Simulation summary

## ordered YIn$_{0.5}$Al$_{0.5}$S$_{3}$ [R3]
r²SCAN results
static k value: 18

## Sc$_{3}$YS$_{8}$ [P1]
GGA-PBEsol results
static k value: 14

## ordered BaZr$_{0.5}$Ti$_{0.5}$O$_{3}$ [Fm-3m], -1.5% uniaxial strain parallel to [111]
GGA-PBEsol results
static k value: 101

## CaAgRhH6 [F-43m]
r²SCAN results
static k value: 11

## ordered ZnSiSb$_{1.5}$As$_{0.5}$ [C2]
r²SCAN results
remark: doubtful
static k value: 15

## Zn$_{2}$Be$_{2}$MgSe$_{5}$ [R3m]
GGA-PBEsol results
static k value: 9

## AlZn$_{2}$AgSe$_{4}$ [I-42m]
r²SCAN results
static k value: 9

## HfZrO4 [P-4m2], 1 + 1 superlattice
GGA-PBEsol results
remark: doubtful: two programs disagree under PBEsol
static k value: 62
experiment: Hf0.5Zr0.5O2 (alloy, Pca21): static permittivity = 36 (10 nm film, 1 kHz, zero bias, oxygen-rich (10 s ozone dose), ferroelectric, small-signal capacitance)